Calculated properties

HSE06 run on P on C's site with added H near the SiO2/4H-SiC(11-20) interface, 2.1 Å into the 4H-SiC from interface 1 (remark: one site in one model; its depth differs with its charge; not checked against measurements) finished: binding energy (positive if bound) relative to a free H atom (charge +1 before and after) = 1.93 eV
r2SCAN run on an O vacancy with added H near the interface of amorphous HfO2 on amorphous SiO2, 0.3 Å into the amorphous HfO2 from interface 1 (remark: one site in one model; its depth differs with its charge; not checked against measurements) finished: binding energy (positive if bound) relative to a free H atom (charge -1 before and after) = 3.46 eV, binding energy (positive if bound) relative to a free H atom (Fermi level at the CBM of amorphous HfO2) = 3.21 eV